r²SCAN+rVV10 run on BaNiS2 (P4/nmm) finished: density = 4.93 g/cm³, ΔE vs. competing phases = 18 meV atom⁻¹, E_coh per atom = 4.78 eV/atom, Fermi-level density of states = 0.26 per eV per atom; vs experiment: density = 4.94 g/cm³ (tetragonal, single crystal, directly measured density)
PBE run on MgNi2Ge2 (I4/mmm) finished: density = 6.08 g/cm³, ΔE vs. competing phases = 103 meV atom⁻¹, E_coh per atom = 3.93 eV/atom, Fermi-level density of states = 0.54 per eV per atom
r²SCAN+rVV10 run on BaScPt2Bi2 (P3m1) finished: density = 10.15 g/cm³, ΔE vs. competing phases = 107 meV atom⁻¹, E_coh per atom = 4.89 eV/atom, Fermi-level density of states = 0.35 per eV per atom
r2SCAN run on ordered Hf0.5Zr0.5SnO4 (P2) finished: density = 7.26 g/cm³, ΔE vs. competing phases = 43 meV atom⁻¹, E_coh per atom = 6.22 eV/atom
r2SCAN run on Ta5Ge3 (I4/mcm) finished: density = 14.12 g/cm³, ΔE vs. competing phases = -52 meV atom⁻¹, E_coh per atom = 6.85 eV/atom, Fermi-level density of states = 0.38 per eV per atom
r²SCAN+rVV10 run on CaY2Te3 (P-3m1) finished: density = 5.58 g/cm³, ΔE vs. competing phases = 19 meV atom⁻¹, E_coh per atom = 4.74 eV/atom, Fermi-level density of states = 0.38 per eV per atom
r2SCAN run on Ba2RhH4 (I4/mmm) finished: density = 5.05 g/cm³, ΔE vs. competing phases = -14 meV atom⁻¹, E_coh per atom = 3.32 eV/atom, Fermi-level density of states = 0.32 per eV per atom
r²SCAN+rVV10 run on CsInBi (P4/nmm) finished: density = 6.04 g/cm³, E_coh per atom = 2.42 eV/atom, Fermi-level density of states = 0.34 per eV per atom